DFT results

Formula  Case  Functional  Remark  Result
amorphous SiO2 with a surface OH density of 4.1 nm⁻²  etch step (*O)Si(OH)3 + H3PO4(g) → *OH + Si(OH)3(OPO(OH)2)(g) (H3PO4 breaking the last Si-O back bond; once the site has reacted with 2 H2O), at the Si that starts bonded to O at 1.61, O at 1.61, O at 1.63 and O at 1.65 Å, whose 1.63 Å bond breaks, 1.45 nm² cell  r²SCAN+rVV10  one patch of a glass that a learned potential made; one site of one small amorphous model; the surface is metastable, as it has a lower form  pre-reaction highest occupied energy level of the slab with respect to vacuum -8.03 eV; lowest unoccupied level of the slab relative to the vacuum level before reaction -1.81 eV; difference in outward supercell dipole between the transition state and the starting surface (TS minus surface) 0.04 e Å
dimerized Si(100)-(2×1) with one terminal Si-Br bond per dimer atom  etch step (*Si)2(*SiBr)SiBr + HCl(g) → (*Si)2SiBrCl + *SiHBr (HCl breaking the Si-Si dimer bond), 1.18 nm² cell  r²SCAN+rVV10  its k-points omit Γ, so the gap may be too wide  pre-reaction highest occupied energy level of the slab with respect to vacuum -5.95 eV; lowest unoccupied level of the slab relative to the vacuum level before reaction -4.47 eV
a-Si3N4 with 4.3 NH2/nm² and 4.3 NH/nm²  etch step (*N)2SiF2 + HCl(g) → (*N)SiClF2 + *NH (HCl breaking the Si-N back bond; once the site has reacted with 1 HF), at the Si that starts bonded to F at 1.59, F at 1.61, N at 1.73 and N at 1.75 Å, whose 1.73 Å bond breaks, 1.16 nm² cell  r²SCAN+rVV10  one patch of a glass that a learned potential made; one site of one small amorphous model; the surface is metastable, as it has a lower form  pre-reaction highest occupied energy level of the slab with respect to vacuum -4.89 eV; lowest unoccupied level of the slab relative to the vacuum level before reaction -0.87 eV; difference in outward supercell dipole between the transition state and the starting surface (TS minus surface) -0.33 e Å; Hirshfeld charge on the reacting Si atom at the transition state 0.53 e
dimerized Ge(100)-(2×1) with one terminal Ge-Br bond per dimer atom  etch step (*Ge)GeBr3 → *GeBr + GeBr2(g) (GeBr2 leaving; once the site has reacted with 2 Br2), 1.28 nm² cell  r²SCAN+rVV10  includes the strain of a crowded layer; its k-points omit Γ, so the gap may be too wide; may include the relief of strain in an etched pit; other bonds change too  highest occupied energy level of the slab relative to vacuum after the reaction step and removal of any gaseous product -6.08 eV; lowest unoccupied energy level of the slab relative to vacuum after the reaction step and removal of any gaseous product -4.95 eV
chlorine-passivated Si0.5Ge0.5(100)-2×1 surface with a single Cl bonded to every dimer atom  etch step Cl2(g) → Cl (on the site's neighbour Ge and the site's own Ge) + Cl (on the site's own Ge), with the surface's Ge-Ge parted (the first reaction of Cl2 near the Ge-Si back bond of (*Ge)(*Si)GeCl2; once the site has reacted with 1 Cl2), at a site with one Ge that starts bonded to Cl at 2.18, Cl at 2.27, Si at 2.44 and Ge at 2.52 Å, 1.22 nm² cell  r²SCAN+rVV10  includes the strain of a crowded layer; its k-points omit Γ, so the gap may be too wide; one random arrangement of the alloy  pre-reaction highest occupied energy level of the slab with respect to vacuum -6.28 eV; lowest unoccupied level of the slab relative to the vacuum level before reaction -4.85 eV
1L MoS2, fluorine-for-sulfur substitution, 11.5 atoms/nm²  1.40 nm² cell  r²SCAN+rVV10  -  Ev of the slab relative to E_vac -5.28 eV; slab EC relative to the vacuum level -4.22 eV
amorphous HfO2 with 6.7 OH/nm²  inhibitor layer of chlorotrimethylsilane (bound by SiMe3Cl + H* → SiC3H9* + HCl), 1.19 nm² cell, 0.8 molecules per nm²  r²SCAN+rVV10  one patch of a glass that a learned potential made  slab highest occupied molecular orbital (HOMO) energy, E − E_vac -5.68 eV; lowest unoccupied eigenvalue of the slab, aligned to the vacuum level -1.34 eV
anatase-phase TiO2(101) slab, bare at the start, after O → 2 F replacement at 2.6 O sites per nm²  1.16 nm² cell  r²SCAN+rVV10  -  Ev of the slab relative to E_vac -8.77 eV; slab EC relative to the vacuum level -6.02 eV